1. RhNiCrMo (space group Pmmm): DFT (r2SCAN) magnetization M 0.3 μB per atom
2. RuPtO4 (space group P21/c): hybrid DFT (HSE06) calculated direct band gap 1.69 eV